[PBEsol] N8Nb7Ta [Pmm2], +4.5% axial strain along [010] at fixed cross-section: DOS within ~0.4 eV of EF = 0.194 states/eV per atom, total energy per atom referenced to zero strain = 39.62 meV/atom, uniaxial stress σ (positive in tension) = 26.67 GPa
[PBEsol] Ge2IrPt [Pmn21]: DOS within ~0.2 eV of EF = 0.150 states/eV per atom
[rigid-ion Morse (force field)] GeO6Si2 [C2], +1.2% (010) biaxial strain: total energy per atom referenced to zero strain = 1.026 meV/atom, mean in-plane normal stress in the tension-positive convention = 0.991 GPa
[PBEsol] Se2Zr, isolated sheet, lattice fixed to that of TiSe2: mean nearest-neighbour (NN) spacing = 2.634 Å, out-of-plane distance between the outermost atoms = 3.429 Å, mean bond length between the Zr site and its 6 nearest neighbours = 2.634 Å